When an N DB with three Ga back bonds near the SiO2/GaN interfaces on the polar faces (0.9 Å into the GaN from interface 2, the N face, (000-1), of GaN against SiO2, total charge 0, reaction: N• + H2 → N-H + H) is calculated with LC-ωPBE (remark: one path at one site in one model; a higher saddle may be missing; not checked against measurements), the forward barrier is 1.11 eV and the reverse barrier is 1.67 eV.

We ran PBEsol on r²SCAN geometries on an extra Al atom in amorphous AlN (mean over cells' lowest sites) (remark: not checked against measurements; a learned potential made the glass; charge or spin leaves the guest in some cells; an electronic state is unsure) and found that its transition level above valence band (+1/0) is 2.08 eV.

When H interstitial near the amorphous HfO2/amorphous In3GaZn2O8 interface (depth 0.6 Å from interface 1 into amorphous HfO2, bonded to 1 O (charge +1), to 2 Hf + 1 Zn (charge -1), EF at VBM(a-In3GaZn2O8), relative to gas-phase H2 molecules) is calculated with HSE (remark: one site in one model; not checked against measurements), the formation energy (charge +1) is -2.48 eV, the formation energy (charge 0) is 2.40 eV and the formation energy (charge -1) is 3.80 eV.

We ran DD-PBE0 on one N atom replacing one O atom in amorphous In-Ga oxide (In:Ga atomic ratio 1:2) (at an O site with original bond lengths of 1.84 and 1.88 Å (Ga–O) and 2.17 Å (In–O)) (remark: a learned potential made the glass; not checked against measurements, and a related check on crystals missed; one site in one model) and found that its reaction energy of filling the O vacancy (negative if favourable) (from ½N2, charge 0 when empty and -1 when filled, Fermi level at the conduction band minimum) is -0.90 eV and its reaction energy of filling the O vacancy (negative if favourable) (from ½N2, charge +2 when empty and -1 when filled, Fermi level at the conduction band minimum) is -0.36 eV.

When the superlattice intrinsic stacking fault (SISF) on (111) in titanium monoaluminide (space group P4/mmm, No. 123) (offset by 1/6[11-2], ε⊥ = −3% (compressive), with the work term at fixed normal stress) is calculated with PBEsol on r²SCAN geometries (remark: the same calculation in r2SCAN missed its lab check), the fault energy is 133 mJ/m².

We ran harmonic transition-state theory on optB88-vdW//rev-vdW-DF2 on the surface dissociation step AlH3Cl* + * → AlH2Cl* + H* on Al/Co-terminated CoAl(110) (remark: the same calculation in rev-vdW-DF2 missed its lab check on barriers; the barrier may be too low, as DFT didn't follow the whole path) and found that its log10 of the forward rate constant in s⁻¹ (200 °C) is 13.0, its log10 of the forward rate constant in s⁻¹ (300 °C) is 13.0, its log10 of the forward rate constant in s⁻¹ (400 °C) is 13.0 and its log10 of the backward rate constant in s⁻¹ (300 °C, per site at unit coverages) is 5.6.

We ran r²SCAN on an O atom (bonded to 1 In, 1 Ga and 2 Zn; 3.57 Å from the defect) at interstitial H (charge +1; as a hydroxyl; nearest metals Ga at 2.4 Å, In at 2.4 Å, In at 2.7 Å, Zn at 2.8 Å and Zn at 3.0 Å) in amorphous 2:1:2 indium-gallium-zinc oxide (remark: such values missed their lab check; a learned potential made the glass) and found that its quadrupole coupling C_Q of ¹⁷O is -1.54 MHz and its field-gradient asymmetry η is 0.12.

When an O atom (bonded to 2 In, 1 Ga and 1 Zn; 3.03 Å from the defect) at an O vacancy (charge 0; the missing O was bonded to 1 In and 3 Zn; nearest metals Zn at 1.6 Å, In at 1.6 Å, Zn at 2.3 Å, Zn at 3.0 Å and Zn at 3.1 Å) in low-density a-InGaZnO4 (ρ = 4.75 g/cm³) is calculated with r²SCAN (remark: such values missed their lab check; a learned potential made the glass; includes a lasting rearrangement of the glass), the quadrupole coupling C_Q of ¹⁷O is 3.62 MHz and the field-gradient asymmetry η is 0.45.

We ran r²SCAN+rVV10 on zinc blende GaN with Sc on 4.17% of the cation sites (stress-free, one quasi-random Ga46Sc2N48 cell) and found that its effective coordination number of Ga is 4.0, its mean bond length of Ga is 1.946 Å, its effective coordination number of Sc is 4.0, its mean bond length of Sc is 2.057 Å, its effective coordination number of N is 4.0 and its mean bond length of N is 1.950 Å.

When a Mo interstitial in zinc-blende ZnTe is calculated with DD-RSH-CAM (remark: a lower state may be missing; a charge may not be stable; this method missed its lab check), the highest stable charge is 3 e.

When Cd at a substitutional site in cubic diamond (carbon) (q = +1, spin state 2S = 3) is calculated with r²SCAN, the on-site force constant of Cd (in any direction) is 36.7 eV/Å².

When Al(C2H5)I2(a) → AlI2(a) + C2H5(a) at the Al-terminated Al3Ti(110) surface is calculated with RPBE//rev-vdW-DF2, the activation barrier from the adsorbed reactant is 0.39 eV and the energy of the transition state relative to the gas-phase reactant is -0.57 eV.